Computed values

Crystal & Space group & Theory & Calculated bandgap [eV] \\
\hline
KP$_2$Se$_6$Y & P2$_1$2$_1$2$_1$ & r²SCAN+rVV10 & 2.26 \\